DFT results

Q: What does r2SCAN give for NiAs-type PtSb in #194?
A: The average second-order on-site IFC of Pt atoms is 111 N/m and the average second-order on-site IFC of Sb atoms is 118 N/m.

Task: estimate the r2SCAN result for BaNbF₇ in #11.
Answer: average second-order on-site IFC of Ba atoms 95 N/m, average second-order on-site IFC of Nb atoms 691 N/m and average second-order on-site IFC of F atoms 137 N/m

Q: What does r2SCAN give for Ba2CuTeO6 in I4/mmm?
A: The average second-order on-site IFC of Ba atoms is 115 N/m, the average second-order on-site IFC of Cu atoms is 146 N/m, the average second-order on-site IFC of Te atoms is 662 N/m and the average second-order on-site IFC of O atoms is 166 N/m.

Q: What does r2SCAN+rVV10 give for AgIn₅Se₈ in #111?
A: The average second-order on-site IFC of Ag atoms is 50 N/m, the average second-order on-site IFC of In atoms is 138 N/m and the average second-order on-site IFC of Se atoms is 115 N/m.

Task: estimate the r2SCAN+rVV10 result for Na₅CaBr₇ in #63.
Answer: average second-order on-site IFC of Na atoms 34 N/m, average second-order on-site IFC of Ca atoms 58 N/m and average second-order on-site IFC of Br atoms 45 N/m

Task: estimate the r2SCAN+U result for ZnNiP₂O₇ in #2.
Answer: average second-order on-site IFC of Zn atoms 124 N/m, average second-order on-site IFC of Ni atoms 197 N/m, average second-order on-site IFC of P atoms 1013 N/m and average second-order on-site IFC of O atoms 368 N/m

Task: estimate the r2SCAN+U result for olivine MnFeSiO₄.
Answer: average second-order on-site IFC of Mn atoms 149 N/m, average second-order on-site IFC of Fe atoms 143 N/m, average second-order on-site IFC of Si atoms 708 N/m and average second-order on-site IFC of O atoms 267 N/m

Q: What does r2SCAN give for Cu₂MgSnS₄ in #121?
A: The average second-order on-site IFC of Cu atoms is 56 N/m, the average second-order on-site IFC of Mg atoms is 107 N/m, the average second-order on-site IFC of Sn atoms is 212 N/m and the average second-order on-site IFC of S atoms is 140 N/m.

Q: What does r2SCAN+rVV10 give for C₈H₆O₆Pb in #2?
A: The average second-order on-site IFC of Pb atoms is 93 N/m, the average second-order on-site IFC of H atoms is 235 N/m, the average second-order on-site IFC of C atoms is 800 N/m and the average second-order on-site IFC of O atoms is 434 N/m.

Q: What does r2SCAN+rVV10 give for Rb₂Ge₂S₅ in #15?
A: The average second-order on-site IFC of Rb atoms is 28 N/m, the average second-order on-site IFC of Ge atoms is 274 N/m and the average second-order on-site IFC of S atoms is 135 N/m.

Q: What does r2SCAN give for boron carbide (B₁₃C₂)?
A: The average second-order on-site IFC of B atoms is 327 N/m and the average second-order on-site IFC of C atoms is 536 N/m.

Task: estimate the r2SCAN result for CaSnO3 in Pnma.
Answer: average second-order on-site IFC of Ca atoms 129 N/m, average second-order on-site IFC of Sn atoms 427 N/m and average second-order on-site IFC of O atoms 193 N/m